DFT results

| Compound | System | Method | Remark | Result |
|---|---|---|---|---|
| hydrogen transfer from adsorbed CH$_{3}$C(CH$_{2}$)(CH$_{3}$)N to the Si-terminated (10$\bar{1}$1) surface of hexagonal MoSi$_{2}$ to form adsorbed CH$_{3}$C(CH)(CH$_{3}$)N | - | rev-vdW-DF2 | not checked against measurements | Δ$_{r}$E for separately adsorbed species -0.30 eV |
| Ru(0001) with a terrace F coverage of 1.0 nm⁻² | etch step *RuOF2 + *F → RuOF3(g) (the Ru is an adatom, and takes F from the terrace), 1.01 nm² supercell | RPBE//r2SCAN+rVV10 | not checked against measurements; the open-shell product is less sure | overall reaction energy to the desorbed products 3.17 eV; product desorption energy 2.63 eV; product desorption energy from the most stable adsorption geometry found 3.04 eV |
| amorphous Si$_{3}$N$_{4}$ with 4.3×10¹⁴ cm⁻² NH$_{2}$ and 4.3×10¹⁴ cm⁻² NH | reaction Ru(tmm)(CO)3 → Ru(tmm)(CO)2* + CO (Ru(tmm)(CO)3 = tricarbonyl(trimethylenemethane)ruthenium) at a full inhibitor layer of benzotriazole (bound by benzotriazole + NH2* → C6H4N3* + NH3; 3.4 per nm²), less one molecule per cell,, surface cell area 1.16 nm² | HSE06-D3(BJ)//r2SCAN+rVV10 | not checked against measurements; its edge-sharing tetrahedra may be unusually reactive; one patch of a glass that a learned potential made; the slab has a lower form | reaction energy with the products still adsorbed, referenced to the separated reactants 0.47 eV; reaction energy to the fully separated products, referenced to the separated reactants 0.62 eV |
| bare W(110) | reaction AlMe3 → AlMe2* + Me* (AlMe3 = trimethylaluminium) at a full inhibitor layer of acetic acid (bound by AcOH → C2H3O2* + ½ H2; 7.4 per nm²), less one molecule per cell,, 1.48 nm² cell | r2SCAN+rVV10 | not checked against measurements; the inhibitors move aside, over an unknown barrier | reaction energy with the products still adsorbed, referenced to the separated reactants 0.67 eV |
| dissociation of adsorbed H$_{2}$O into adsorbed OH and H on O-precovered Mo(110) (10.7 O atoms per nm²) | supercell area of 1.12 nm² | r2SCAN+rVV10//rev-vdW-DF2 | not checked against measurements; the layer rearranges into a lower form than its reference; the layer has a lower arrangement that the search missed | Δ$_{r}$E for separately adsorbed species -1.07 eV |
| RuHCl(CO)$_{3}$* + H* → RuCl(CO)$_{3}$* + H$_{2}$* on Al-terminated RuAl(100) | - | RPBE//rev-vdW-DF2 | this method puts whole depositions too far uphill | Δ$_{r}$E for separately adsorbed species 0.48 eV |
| surface reaction Al(N(CH$_{3}$)$_{2}$)2(ads) + TiBr$_{4}$(ads) → Al(N(CH$_{3}$)$_{2}$)2Br(ads) + TiBr$_{3}$(ads) on Al-terminated Al$_{3}$Ti(110) | - | r2SCAN+rVV10//rev-vdW-DF2 | this method puts whole depositions too far uphill; may include the slab's own magnetism; the program warned about an electronic state | Δ$_{r}$E for separately adsorbed species -0.16 eV |
| hydroxylated α-cristobalite SiO$_{2}$(101) with 4.9 single silanols per nm² | reaction O-SiCl3* + NH3 → O-SiCl2(NH2)* + HCl (co-reactant's ligand exchange; following O-H* + SiCl4 → O-SiCl3* + HCl; the grafted Si is bonded to one O of the surface), 1.63 nm² supercell | r2SCAN+rVV10 | not checked against measurements | reaction energy with both reactants and products at infinite separation 0.05 eV; energy of reaction from isolated reactants to isolated products, at the best site identified -0.05 eV; energy of reaction from isolated reactants to adsorbed products, before any product desorbs -0.50 eV; desorption energy of the gaseous product 0.54 eV |
| breakdown of CF$_{3}$C(O)CC(O)CF(O)O already adsorbed on copper (111) into CF$_{3}$C(O)CCO* and OCFO* | - | rev-vdW-DF2 | not checked against measurements | Δ$_{r}$E for separately adsorbed species -1.28 eV |
| pristine (100) surface of TiN | reaction [C2H5O]* + Ru(dmbd)(CO)3 → [C2H5O]Ru(dmbd)(CO)2* + CO (Ru(dmbd)(CO)3 = tricarbonyl(2,3-dimethylbutadiene)ruthenium) at a full inhibitor layer of ethanol (bound by EtOH → C2H5O* + ½ H2; 6.7 per nm²), less one molecule per cell,, surface cell area 1.78 nm² | rev-vdW-DF2//r2SCAN+rVV10 | not checked against measurements | reaction energy to the fully separated products, referenced to the separated reactants 1.78 eV |
| cyclo[C(CH$_{2}$CH$_{3}$)(SiH$_{3}$)CHCHCHCH]* to cyclo[C(CH$_{2}$CH$_{3}$)(SiH$_{2}$)CHCHCHCH]* + H* over Ni-terminated δ-Ni$_{2}$Si(100) (axes b < a < c) | - | rev-vdW-DF2 | not checked against measurements | Δ$_{r}$E for separately adsorbed species -0.19 eV |
| O$_{2}$* dissociation to 2 O* on CH$_{2}$CHCH$_{2}$/Ir(111) at a coverage of 1.9 CH$_{2}$CHCH$_{2}$/nm² | supercell area of 1.03 nm² | r2SCAN+rVV10//rev-vdW-DF2 | not checked against measurements | Δ$_{r}$E for separately adsorbed species -2.35 eV |